At the GFN1-xTB (tight binding) level, B2NAs (P-4m2) (uniaxial [001] strain of +1.6%) shows a volume per atom of 9.6 Å³ per atom. According to r²SCAN, BaPtSn3 (I4mm) has a ρ(300 K) of 21.5 μΩ cm.